Calculated properties

gaseous HfH(iPr)3⁻, doublet, anion of: hydridotriisopropylhafnium
functional: ωB97X-D3(BJ)
remark: the ion is at best metastable
E_ZPE: 7.567 eV

gaseous HfH2F2⁻, doublet, anion of: difluorodihydridohafnium
functional: ωB97X-D3(BJ)
E_ZPE: 0.362 eV
lowest harmonic wavenumber ν̃_min: 74 cm⁻¹
largest harmonic wavenumber: 1524 cm⁻¹

gaseous InCl2(NSi2H6)⁺, doublet, cation of: dichloro(disilylamido)indium
functional: ωB97X-D3(BJ)
remark: the ion is at best metastable
E_ZPE: 1.579 eV

gaseous SiCpH3, name: (cyclopentadienyl)silane
functional: ωB97X-D3(BJ)
E_ZPE: 2.981 eV

gaseous AlH2(NEtMe2), name: (ethyldimethylamine)dihydridoaluminium
functional: ωB97X-D3(BJ)
E_ZPE: 4.514 eV

gaseous PH(NH2)⁻, singlet, anion of: amidohydridophosphorus
functional: ωB97X-D3(BJ)
E_ZPE: 0.904 eV
lowest harmonic wavenumber ν̃_min: 448 cm⁻¹
largest harmonic wavenumber: 3592 cm⁻¹

gaseous GaF(OH)⁺, singlet, cation of: fluoro(hydroxo)gallium
functional: ωB97X-D3(BJ)
E_ZPE: 0.412 eV

gaseous GeCl3(OtBu)⁺, doublet, cation of: (tert-butoxy)trichlorogermane
functional: ωB97X-D3(BJ)
remark: the ion is at best metastable
E_ZPE: 3.506 eV